{"formula": "orthorhombic Rh₂TaB₄", "sg": "Immm, orthorhombic", "xc": "BLYP", "average DOS within approximately ±0.2 eV of the Fermi level [states/eV per atom]": 0.253}
{"formula": "rhombohedral Pb₂Cd₅Se₇", "sg": "R3m, rhombohedral", "xc": "DFT-HSE06", "theoretical band gap [eV]": 1.52}
{"formula": "orthorhombic Al₃Ru₄Ti", "sg": "Fmmm, orthorhombic", "xc": "BEEF-vdW", "remark": "doubtful: the average over energy may be far from the value at the Fermi level itself, and can even change the other way", "average DOS within approximately ±0.4 eV of the Fermi level [states/eV per atom]": 0.686}
{"formula": "CdHgSTe", "sg": "P3m1", "case": "+0.5% biaxial strain in the (11-20) plane", "xc": "PET-MAD-S 1.6 (machine-learned potential)", "average volume per atom [Å^3/atom]": 30.4}
{"formula": "cubic AlCo₂Mn", "sg": "Fm3̄m, cubic", "case": "-1.6% biaxial strain in the (110) plane", "xc": "MACE-MPA-0 (machine-learned potential)", "strain energy [meV per atom]": 7.739, "mean in-plane normal stress in the tension-positive convention [GPa]": -6.860}
{"formula": "HfNi2Ru4Zn", "sg": "Amm2", "case": "-1.5% biaxial strain in the (001) plane", "xc": "DFT-r2SCAN", "average DOS within approximately ±0.2 eV of the Fermi level [states/eV per atom]": 0.874, "strain energy [meV per atom]": 6.309, "mean in-plane normal stress in the tension-positive convention [GPa]": -5.039}
{"formula": "rhombohedral Cu₂Au₃", "sg": "R3̄m, rhombohedral", "xc": "TM", "ΔEf [eV/atom]": 0.05}
{"formula": "trigonal V₂FeBaAgNaO₈", "sg": "P3m1, trigonal", "case": "+2% biaxial strain in the (0001) plane, other dimensions held", "xc": "PET-OMAD-S (machine-learned potential)", "strain energy [meV per atom]": 7.656, "mean in-plane normal stress in the tension-positive convention [GPa]": 4.608}
{"formula": "orthorhombic Pd₅Fe₃", "sg": "Cmmm, orthorhombic", "case": "spins alternating (100) planes", "xc": "DFT-r2SCAN", "density [g/cc]": 10.28, "average distance from each atom to its closest neighbor [angstrom]": 2.656}
{"formula": "chalcopyrite-type CuPN₂", "case": "-0.8% biaxial strain in the (100) plane", "xc": "DFT-r2SCAN", "theoretical minimum direct energy gap [eV]": 2.405}
{"formula": "trigonal Al₆NP₄As", "sg": "P3m1, trigonal", "case": "at 2 GPa", "xc": "DFT-HSE06", "average volume per atom [Å^3/atom]": 18.7}
{"formula": "orthorhombic NiPt₆Fe₅", "sg": "Cmmm, orthorhombic", "xc": "DFT-r2SCAN", "average volume per atom [Å^3/atom]": 13.8}
{"formula": "rhombohedral Mg₆BeTe₇", "sg": "R3, rhombohedral", "xc": "DFT-HSE06", "electron effective mass m* [m₀]": 0.18}
{"formula": "hexagonal GaSeF", "sg": "P6₃mc, hexagonal", "xc": "DFT-r2SCAN", "ΔEf [eV/atom]": -1.32}
{"formula": "cubic AlFe₂Re", "sg": "F4̄3m, cubic", "case": "on the lattice of MnFe2Al", "xc": "DFT-r2SCAN", "average DOS within approximately ±0.2 eV of the Fermi level [states/eV per atom]": 0.941, "average Fermi velocity [10⁵ m/s]": 2.717, "spin polarization near EF [%]": 21.07, "G_VRH [GPa]": 72.54, "modulus of elasticity (Hill average) [GPa]": 195.4, "second-order elastic constant C11 [GPa]": 250.4}
{"formula": "orthorhombic Co₃ScZr₂", "sg": "Immm, orthorhombic", "xc": "DFT-r2SCAN", "ΔEf [eV/atom]": -0.20}
{"formula": "orthorhombic Sn₂HgSr", "sg": "Cmcm, orthorhombic", "xc": "DFT-PBEsol", "ΔEf [eV/atom]": -0.43}
{"formula": "L12-ordered Cu₃Ag", "xc": "EAM (force field)", "G_VRH [GPa]": 20.07, "modulus of elasticity (Hill average) [GPa]": 56.66, "second-order elastic constant C11 [GPa]": 116.1, "second-order elastic constant C12 [GPa]": 102.9, "second-order elastic constant C44 [GPa]": 40.37, "Poisson's ratio νH in the Hill approximation": 0.412}
{"formula": "tetragonal Ga₂Hf₃", "sg": "P4/mbm, tetragonal", "case": "on the lattice of Hf3Si2", "xc": "SevenNet-l3i5 (machine-learned potential)", "K0 [GPa]": 169}
{"formula": "orthorhombic GaLaCaSi", "sg": "Amm2, orthorhombic", "xc": "DFT-HSE06", "K0 [GPa]": 56}
{"formula": "HfTiGe", "sg": "P-62m", "case": "+1% uniaxial strain along [11-20]", "xc": "DFT-r2SCAN", "average Poisson strain [%]": -0.284}
{"formula": "tetragonal SnSmO", "sg": "P4/nmm, tetragonal", "xc": "HSE12s", "magnetic moment [μB/atom]": 1.68}
{"formula": "rhombohedral CdTe (cadmium telluride)", "sg": "R3m, rhombohedral", "xc": "DFT-HSE06", "theoretical minimum direct energy gap [eV]": 1.531, "G_VRH [GPa]": 14.56, "modulus of elasticity (Hill average) [GPa]": 38.89, "second-order elastic constant C11 [GPa]": 60.38, "second-order elastic constant C12 [GPa]": 31.61, "second-order elastic constant C13 [GPa]": 25.69, "experimental value": "CdTe (F-43m): band gap 1.44 eV (298 K), shear modulus 14.2 GPa; CdTe (cubic, F-43m): Young's modulus 36.52 GPa"}
{"formula": "monoclinic AuPd₈Ge₂", "sg": "C2/m, monoclinic", "case": "+1.5% biaxial strain in the (001) plane", "xc": "DFT-PBEsol", "average volume per atom [Å^3/atom]": 15.1}
{"formula": "SrPS4", "sg": "P-1", "xc": "DFT-PBEsol", "ΔEf [eV/atom]": -0.93}
{"formula": "Ba2Ag4CuGe3", "sg": "P-4m2", "xc": "mBEEF", "589 nm reflectivity [%]": 54.16, "refractive index n (λ = 589 nm)": 2.243, "absorption index k at 589 nm": 3.009, "refractive index n (λ = 193 nm)": 1.164, "absorption index k at 193 nm": 1.739}
{"formula": "hexagonal CuS (copper monosulfide)", "sg": "P6₃mc, hexagonal", "xc": "WC", "remark": "doubtful: it includes the strain energy of another functional's geometry", "relative energy E_rel (reference: C2/m structure) [meV per atom]": -44.28}
{"formula": "cinnabar-type mercuric selenide", "case": "+2.4% shear strain between [11-20] and [1-100]", "xc": "rev-vdW-DF2", "onset of the high-absorption region (α ≥ 10/μm) [eV]": 1.742, "589 nm reflectivity [%]": 49.05, "refractive index n (λ = 589 nm)": 4.884, "absorption index k at 589 nm": 1.930, "refractive index n (λ = 193 nm)": 1.188, "absorption index k at 193 nm": 1.519, "experimental value": "unstrained HgSe (F-43m): refractive index 3.46 (at 589 nm)"}
{"formula": "PbMg5Se4Te2", "sg": "P3m1", "xc": "PET-OMat-S (machine-learned potential)", "ΔEf [eV/atom]": -0.97}
{"formula": "orthorhombic PdFePt₂", "sg": "Imm2, orthorhombic", "xc": "DFT (LDA)", "average DOS within approximately ±0.2 eV of the Fermi level [states/eV per atom]": 1.228, "average Fermi velocity [10⁵ m/s]": 3.037, "spin polarization near EF [%]": -10.53, "largest atomic spin magnetic moment [Bohr magnetons]": 2.935}
{"formula": "Mn4HgGaC2", "sg": "P-6m2", "xc": "PBEsol+SOC", "magnetic moment [μB/atom]": 1.05}
{"formula": "C4H9NO2Se", "sg": "P-1", "case": "+1% uniaxial strain along [010]", "xc": "rVV10", "average volume per atom [Å^3/atom]": 9.0}